Simulation summary

Calculations on AgPt₂Hf [#139] with GGA-PBEsol yield a Debye characteristic temperature from elastic data of 299.1 K.
Calculations on CdZnLa [#194] with WC (remark: doubtful: it includes the strain energy of another functional's geometry) yield a ΔE_mix vs. P6/mmm LaCd₂ and P6/mmm LaZn₂ of 26.14 meV per atom.
Calculations on InIr₃ [#221] (on the lattice of Pt3In) with r²SCAN yield a ⟨dNN⟩ of 2.838 Å and an average of the 12 shortest interatomic distances from the Ir site of 2.838 Å.
Calculations on Sn₄Si₃C [#156] (+1.5% biaxial strain in the (0001) plane) with HSE yield a volume of 24.8 Å³ per atom.
With r²SCAN-L, we obtain for Hf2InN [R3m] a theoretical bandgap of 0.00 eV.
With GGA-PBEsol, we obtain for Ag2ScF5 [Immm] (at 3 GPa) (remark: without LO-TO splitting) a highest-frequency Γ mode without LO–TO splitting of 533 cm-1.
Calculations on PbSnHg₂As₄ [#121] with HSE12s yield a theoretical bandgap of 0.00 eV.
With GGA-PBEsol, we obtain for SnSi₃ [#10] a volume of 23.3 Å³ per atom.
Calculations on Cs2Li4Br3Cl3 [I222] with HISS+SOC yield a theoretical bandgap of 6.66 eV.
With GGA-PBEsol, we obtain for AlGaHgTeSe₃ [#1] (remark: doubtful) a direction-averaged optical dielectric constant of 8.787 and a long-wavelength index of refraction (isotropic average) of 2.964.
Calculations on Ni3Ag3Sn2 [P-6m2] with r²SCAN yield a DOS within ~0.2 eV of EF of 0.583 states/eV per atom.
Calculations on InCrAg₂O₄ [#12] with HISS (remark: not the ground state) yield a theoretical bandgap of 3.07 eV.
Calculations on In₃P₂As [#164] (+1% uniaxial strain along [0001]) with HSE yield a DOS within ~0.2 eV of EF of 0.356 states/eV per atom.
With r²SCAN, we obtain for GaIn₃SbPAs₂ [#8] an E_form of -0.31 eV/atom.
With GGA-PBEsol, we obtain for Ga₂InIr₃Hf₃Mg₃ [#44] (remark: doubtful) a hole eff. mass (directional harmonic avg.) of 0.560 m_0.
Calculations on CaSc2Ir3 [P4/mmm] with SOGGA yield a volume of 17.0 Å³ per atom.